Calculations on rhombohedral ordered Hf1.5Zr0.5C (R-3m) with the RPA on the bulk modulus (on r2SCAN's orbitals) yield a B_RPA of 147 GPa.

With r2SCAN+rVV10, we obtain for triclinic (CH7N4)(N2SO2F5) (P-1) a mass density of 2.14 g/cm³, a decomposition energy (negative if stable) of 402 meV atom⁻¹ and a cohesive energy (E_coh) of 3.65 eV atom⁻¹.